Simulation summary

compound & symmetry & case & method & remark & result \\
\hline
YIn$_{2}$GaO$_{6}$ & No. 146 & - & GGA-PBE & - & ρ$_{calc}$ 6.331 g/cm^3; average nearest-neighbour interatomic distance 2.084 Å; lattice parameter a 5.498 Å; unit-cell edge length c 14.56 Å; mean distance between the yttrium site and the 6 closest atoms 2.295 Å \\
ScTaP$_{2}$ & No. 194 & - & PET-MAD-S 1.6 (machine-learned potential) & - & cell volume per atom 17.1 A^3/atom \\
KYHf$_{2}$O$_{6}$ & No. 123 & - & revTPSS & doubtful: it includes the strain energy of another functional's geometry & formation energy from the elements -3.21 eV/atom \\
Sn$_{2}$Si$_{2}$Ge$_{3}$C & No. 8 & (100) biaxial strain, ε = +1.5% & GGA-PBE & - & DOS near E$_{F}$ (about ±0.2 eV) 0.184 states/eV per atom; E$_{strain}$ 4.386 meV atom⁻¹; half-trace of the in-plane stress tensor (compression negative) 2.054 GPa \\
BiSb$_{3}$S$_{6}$ & No. 160 & - & PET-OMat-S+D3(BJ) (machine-learned potential) & without LO-TO splitting & highest-frequency Γ mode without LO–TO splitting 292 cm^-1 \\
La$_{2}$PtAlSn$_{2}$ & No. 44 & (001) biaxial strain, ε = +0.8% & rev-vdW-DF2 & - & DOS near E$_{F}$ (about ±0.2 eV) 0.676 states/eV per atom; E$_{strain}$ 1.174 meV atom⁻¹; half-trace of the in-plane stress tensor (compression negative) 0.837 GPa \\
ordered Ga$_{0.75}$Al$_{0.25}$P & No. 38 & (001) biaxial strain, ε = +1% & PBE0@PBE & - & calculated energy band gap 2.89 eV \\
GaAlNSb & No. 160 & at 2 GPa & r2SCAN+D4 & doubtful: the k-mesh, or the interpolation on it, may be too coarse & DOS near E$_{F}$ (about ±0.2 eV) 0.223 states/eV per atom; average electron speed at the Fermi level 9.672 10⁵ m/s \\
Ag$_{4}$Cu$_{3}$In$_{3}$ & No. 38 & at 20 GPa & r2SCAN+D4 & - & calculated energy band gap 0.00 eV \\
TiHfPTe$_{2}$ & - & 2D sheet & GGA-PBE & - & DOS near E$_{F}$ (about ±0.2 eV) 0.440 states/eV per atom \\
elemental selenium & No. 12 & at 4.5 GPa & PBE+D3(BJ) & doubtful & DOS near E$_{F}$ (about ±0.2 eV) 0.147 states/eV per atom \\
Ti2NbMo3 & Cmmm & +2.4% biaxial strain in the (001) plane & GGA-PBEsol & - & DOS near E$_{F}$ (about ±0.2 eV) 0.999 states/eV per atom; E$_{strain}$ 13.02 meV atom⁻¹; half-trace of the in-plane stress tensor (compression negative) 5.793 GPa \\
WReS$_{3}$Se & No. 156 & - & rev-vdW-DF2 & - & DOS near E$_{F}$ (about ±0.2 eV) 0.560 states/eV per atom; spin polarization near E$_{F}$ 5.56 %; largest atomic spin magnetic moment 0.223 Bohr magnetons \\
In3GaSe4 & Cm & +2.4% uniaxial strain along [010] & RPBE & - & calculated E$_{g}$^dir 0.265 eV \\
ordered YGa$_{0.5}$Al$_{0.5}$N$_{2}$ & No. 10 & - & MACE-MPA-0+D3(BJ) (machine-learned potential) & - & cell volume per atom 11.5 A^3/atom \\
gamma′-tetracobalt nitride & - & - & LDA & - & magnetic moment 1.20 μB per atom \\